rev-vdW-DF2 run on BiScTe₃ (R3m) finished: magnetic moment = 0.0 μ_B/atom
r2SCAN+U run on schafarzikite-type MnSb₂O₄ finished: magnetic moment = 0.0 μ_B/atom
DFT (r2SCAN) run on Sr5Ti5O13 (P-1) finished: magnetic moment = 0.2 μ_B/atom
optB86b-vdW run on NdTeSe₂ (Cmcm) (remark: 4f moments left out) finished: magnetic moment = 0.0 μ_B/atom
r2SCAN+rVV10 run on U₃NbC₄ (Pm-3m) finished: magnetic moment = 0.0 μ_B/atom
hybrid DFT (HSE06) run on Na₂SnSe₃ (P2₁/c) finished: magnetic moment = 0.0 μ_B/atom
DFT (r2SCAN) run on Pt15SiB16 (Cm) finished: magnetic moment = 0.0 μ_B/atom
DFT (r2SCAN) run on MoAl₂ (Cmcm) finished: magnetic moment = 0.0 μ_B/atom
DFT (r2SCAN) run on LiV₃O₈ (P2₁/m) finished: magnetic moment = 0.0 μ_B/atom
r2SCAN+rVV10 run on Hg₂SiS₄ (I-4) finished: magnetic moment = 0.0 μ_B/atom
DFT (r2SCAN) run on Ca4P2O (I4/mmm) finished: magnetic moment = 0.0 μ_B/atom
DFT (r2SCAN) run on WRuP (Pnma) finished: magnetic moment = 0.0 μ_B/atom
DFT (r2SCAN) run on Li6Hg2O (Fm-3m) finished: magnetic moment = 0.0 μ_B/atom
r2SCANh run on Ag₄₀ScSb₇S₃₂ (Cm) finished: magnetic moment = 0.0 μ_B/atom
HSEsol run on PbGa2Te2Se2 (Cccm) finished: magnetic moment = 0.0 μ_B/atom
DFT (r2SCAN) run on TiIrZn2 (I4/mmm) finished: magnetic moment = 0.0 μ_B/atom
DFT (r2SCAN) run on Sc₄SnTe₄ (C2/m) finished: magnetic moment = 0.0 μ_B/atom
DFT (r2SCAN) run on Zn₁₆SnSi₇O₄₀ (Cm) finished: magnetic moment = 0.0 μ_B/atom
DFT (r2SCAN) run on Sr₃Mg₄Ge₄ (Immm) finished: magnetic moment = 0.0 μ_B/atom
DFT (r2SCAN) run on CaY₂BeO₅ (P2₁/c) finished: magnetic moment = 0.0 μ_B/atom
r2SCAN+rVV10 run on Sr₅Cu₂O₈ (I4/mmm) finished: magnetic moment = 0.0 μ_B/atom
DFT (r2SCAN) run on Tl₅BiTe₄ (C2/m) finished: magnetic moment = 0.0 μ_B/atom
DFT (r2SCAN) run on LaRhH (Cmcm) finished: magnetic moment = 0.0 μ_B/atom
DFT (r2SCAN) run on Sc₂MgGe₂ (P4/mbm) finished: magnetic moment = 0.0 μ_B/atom